DFT results

formula, case, functional, theoretical direct band gap [eV], experimental value
matlockite-type BiOCl, structure from r2SCAN with the rVV10 vdW correction, r2SCAN0, 5.12, "smallest direct gap = 3.5 eV (298 K, optical absorption)"